First-principles data

compound, symmetry, case, theory, surface energy [J/m2]
BiTeO4, Cc, (31-1) surface, r2SCAN, 0.7
rhombohedral Al3Ca2Si(02-21) slab, "R-3m, No. 166", -, r2SCAN, 1.0
rhombohedral O6Sc3Ti(11-20) slab, "R-3, No. 148", -, r²SCAN+rVV10, 1.5
TaNbW, Fmm2, (001) surface, r2SCAN, 2.5
cubic ErPdSb(210) slab, "F-43m, No. 216", -, r2SCAN, 1.3
ZrRuSb, F-43m, (111) surface, r2SCAN, 1.4
CdGeN2, Pna21, (100) surface, r²SCAN+rVV10, 1.7
BaTi4O9, Pmmn, (001) surface, r²SCAN+rVV10, 0.8
monoclinic As2Rh(100) slab, "P21/c, No. 14", -, r2SCAN, 1.1
tetragonal AgNa15Rb8Sb8Se32(001) slab, "I-4, No. 82", -, r2SCAN, 0.3
monoclinic Ca2Ni3O8(31-1) slab, "C2/m, No. 12", no spin, r²SCAN+rVV10, 1.3
tetragonal FeMn6N2Zn(001) slab, "P4/mmm, No. 123", -, r2SCAN, 1.3